Simulation summary

Compound & Symmetry & System & Theory & Theoretical band gap [eV] \\
\hline
tetragonal Y$_2$CdCu$_3$ & P4mm & - & LAK & 0.0 \\
monoclinic ordered Zr$_{0.25}$Ti$_{0.75}$Si & Cm & uniaxially strained by +2% along [100] & r2SCAN+D3(BJ) & 0.0 \\